First-principles data

r2SCAN+SOC gives holes in MgPtF$_{6}$ in R-3, no. 148 (remark: The holes are so heavy that they may hop rather than move in bands, which the calculation assumes) a Seebeck coefficient at 600 K and a carrier concentration of 1e+18 cm⁻³ of 858 uV/K, a Seebeck coefficient at 600 K and a carrier concentration of 1e+19 cm⁻³ of 660 uV/K, a Seebeck coefficient at 600 K and a carrier concentration of 1e+20 cm⁻³ of 461 uV/K and a Seebeck coefficient at 600 K and a carrier concentration of 1e+21 cm⁻³ of 259 uV/K.